Calculated properties

crystal	symmetry	case	theory	shear modulus [GPa]	Young's modulus [GPa]
Ni5Ge2B	I4/mcm	-	PBE	30	86
Au2In	Pnma	non-spin-polarized	r2SCAN	23	62